Computed values

Q: What does MACE-MPA-0 (machine-learned potential) give for orthorhombic KAlTi₂O₆ (space group Amm2, orthorhombic)?
A: The heat of formation is -2.91 eV/atom.

Q: What does DFT (PBE) give for orthorhombic Co₂Al₁₃Sn (space group Amm2, orthorhombic)?
A: The heat of formation is 0.03 eV/atom.

Q: What does DFT (PBE) give for SmMnC4 (space group Pbam)?
A: The heat of formation is 0.52 eV/atom.

Task: estimate the DFT (PBE) result for trigonal Ga₃Al₃N₅P (space group P3m1, trigonal).
Answer: heat of formation -0.72 eV/atom

Q: What does PBE+D3(BJ) give for trigonal ordered In₀.₂₅Ga₀.₇₅Se (space group P3m1, trigonal)?
A: The heat of formation is -0.52 eV/atom.

Task: estimate the DFT (PBE) result for CTi3O8 (space group P3m1).
Answer: heat of formation -2.45 eV/atom

Task: estimate the r2SCAN meta-GGA result for tetragonal ZrVC₂ (space group P4/mmm, tetragonal).
Answer: heat of formation -0.60 eV/atom

Task: estimate the r2SCAN meta-GGA result for hexagonal MoReS₂Se₂ (space group P6̄m2, hexagonal) (remark: doubtful: it includes the strain energy of another functional's geometry).
Answer: heat of formation -0.52 eV/atom

Task: estimate the PBE+D3(BJ) result for trigonal ordered WS₁.₅Te₀.₅ (space group P3m1, trigonal).
Answer: heat of formation -0.68 eV/atom

Q: What does PW91 give for orthorhombic ordered Nb₀.₂₅Ta₀.₇₅O₂ (space group Immm, orthorhombic) (remark: doubtful: it includes the strain energy of another functional's geometry)?
A: The heat of formation is -2.62 eV/atom.

Task: estimate the DFT (PBEsol) result for cubic spinel V₂AlO₄ (remark: doubtful: it includes the strain energy of another functional's geometry).
Answer: heat of formation -2.47 eV/atom

Task: estimate the r2SCAN meta-GGA result for tetragonal InLiO (space group P4̄2m, tetragonal).
Answer: heat of formation -1.03 eV/atom

Experimentally, FeP (Pnma) has a formation enthalpy of -28 kcal/mol (298 K).
Task: estimate the DFT (PBEsol) result for hexagonal FeP (space group P6₃/mmc, hexagonal).
Answer: heat of formation -0.55 eV/atom

Task: estimate the BLYP result for antiperovskite Mn₃GaC (spin-polarized, FM) (remark: doubtful: it includes the strain energy of another functional's geometry).
Answer: heat of formation -0.05 eV/atom

Task: estimate the DFT (PBE) result for monoclinic Ta₅NbC₂N₄ (space group Cm, monoclinic).
Answer: heat of formation -0.90 eV/atom

Task: estimate the r2SCAN meta-GGA result for Sr2HfSnO6 (space group Fm-3m) (remark: doubtful: it includes the strain energy of another functional's geometry).
Answer: heat of formation -3.12 eV/atom